Simulation summary

| Crystal | Symmetry | System | Method | Result |
|---|---|---|---|---|
| Mg2SnGeO6 | R3 | +1% biaxial strain in the (11-20) plane | MACE-MPA-0 (machine-learned potential) | energy difference ΔE with respect to the unstrained lattice 2.118 meV atom⁻¹; mean in-plane stress (negative in compression) 3.116 GPa |
| TaWMoP3 | P3m1 | uniaxially strained by +1.5% along [0001] | DFT-LDA | energy difference ΔE with respect to the unstrained lattice 3.616 meV atom⁻¹; uniaxial stress (tension positive) 5.448 GPa |
| VTaCSi | R3m | uniaxially strained by +2% along [0001], zero transverse strain | PET-MAD-S 1.6 (machine-learned potential) | energy difference ΔE with respect to the unstrained lattice 5.271 meV atom⁻¹; uniaxial stress (tension positive) 6.287 GPa |
| BaHI | P4/nmm | sheared by +1.12% between the [100] and [001] axes | PET-OMAD-S+D3(BJ) (machine-learned potential) | energy difference ΔE with respect to the unstrained lattice 0.203 meV atom⁻¹; tangential stress 0.225 GPa |
| ordered Sn0.25Si0.25Ge0.5 | P-4m2 | uniaxially strained by -2% along [100] | PET-MAD-S 1.6 (machine-learned potential) | energy difference ΔE with respect to the unstrained lattice 3.049 meV atom⁻¹; uniaxial stress (tension positive) -1.945 GPa |
| TiFe3Co2 | Cmmm | (010) in-plane biaxial strain of -3% | EAM (force field) | energy difference ΔE with respect to the unstrained lattice 24.49 meV atom⁻¹; mean in-plane stress (negative in compression) -11.57 GPa |
| LuInGaAlO6 | Cm | uniaxially strained by +2.4% along [010], zero transverse strain | DFT (PBE) | energy difference ΔE with respect to the unstrained lattice 3.966 meV atom⁻¹; uniaxial stress (tension positive) 4.693 GPa |
| Li2PbMgP2O8 | P-3 | uniaxially strained by -0.8% along [11-20] | CHGNet 0.3.0 (machine-learned potential) | energy difference ΔE with respect to the unstrained lattice 0.213 meV atom⁻¹; uniaxial stress (tension positive) -0.719 GPa |
| ordered Ge0.5Si2.5N4 | Pm | uniaxially strained by -1.5% along [010] | PET-MAD-S 1.6 (machine-learned potential) | energy difference ΔE with respect to the unstrained lattice 3.642 meV atom⁻¹; uniaxial stress (tension positive) -7.342 GPa |
| rock-salt MgO | - | (001) in-plane biaxial strain of +0.8% | SevenNet-0 (machine-learned potential) | energy difference ΔE with respect to the unstrained lattice 0.907 meV atom⁻¹; mean in-plane stress (negative in compression) 1.859 GPa |
| ordered Mg0.5Zn0.5O | Cm | (010) in-plane biaxial strain of +0.5% | DFT (PBEsol) | energy difference ΔE with respect to the unstrained lattice 0.267 meV atom⁻¹; mean in-plane stress (negative in compression) 0.869 GPa |
| In5N2Sb3 | I-4m2 | +1.6% biaxial strain in the (001) plane, other dimensions held | PET-OMat-S (machine-learned potential) | energy difference ΔE with respect to the unstrained lattice 4.919 meV atom⁻¹; mean in-plane stress (negative in compression) 1.769 GPa |